Simulation summary

At the DFT-r2SCAN level, PdCoOSe (R3m) shows a density of states within about 0.2 eV of the Fermi level of 0.454 states/eV per atom and a mean Fermi velocity of 2.772 10⁵ m/s. According to DFT-r2SCAN, SnWSe$_{4}$ (P2/m, monoclinic) has a density of states within about 0.2 eV of the Fermi level of 0.319 states/eV per atom. According to DFT-PBEsol, CrFeGe (P$\bar{6}$2m, hexagonal) has a density of states within about 0.2 eV of the Fermi level of 0.879 states/eV per atom, a spin polarisation near the Fermi level of 66.23 % and a largest spin moment on one atom of 1.690 μB. At the DFT-PBEsol level, half-Heusler MgCuSb (F-43m) (+0.75% biaxial strain in the (001) plane) shows a density of states within about 0.2 eV of the Fermi level of 0.147 states/eV per atom, an energy relative to the unstrained cell of 0.839 meV/atom and a mean in-plane stress, positive in tension of 0.947 GPa. According to DFT-PBE, SrSnTe$_{3}$ (P6$_{3}$/mmc, hexagonal) has a density of states within about 0.2 eV of the Fermi level of 0.739 states/eV per atom. At the PBE+rVV10L level, TiNbRu$_{2}$ (P4/mmm, tetragonal) (under +3.6% shear between [110] and [001]) shows a density of states within about 0.2 eV of the Fermi level of 0.802 states/eV per atom and a mean Fermi velocity of 3.225 10⁵ m/s. According to DFT-PBEsol, PdAg$_{7}$ (Pmm2, orthorhombic) has a density of states within about 0.2 eV of the Fermi level of 0.292 states/eV per atom. According to DFT-PBEsol, FeCo (R-3m) has a density of states within about 0.2 eV of the Fermi level of 1.420 states/eV per atom, a mean Fermi velocity of 2.681 10⁵ m/s, a spin polarisation near the Fermi level of -11.85 % and a largest spin moment on one atom of 2.161 μB. When Fe0.5Co0.5 (B2, Pm-3m) is measured, the ordered moment is 3 μB (for Fe, ordered alloy, approximate value, polarised neutron diffraction).